First-principles data

At the r²SCAN level, La2Pd3Ge3 [Pmmn, orthorhombic] shows a plasma frequency of 3.54 eV, a rms Fermi velocity of 4.32 ×10⁵ m/s, a resistivity times mean free path of 18.2 ×10⁻¹⁶ Ω m², a lowest plasma frequency of 2.63 eV, a highest plasma frequency of 4.02 eV and a resistivity times mean free path along best axis of 14.4 ×10⁻¹⁶ Ω m². At the r2SCAN+U level, Ca2LaMoO6 [P2_1/c, monoclinic] shows an elastic constant (C46) of -3.1 GPa.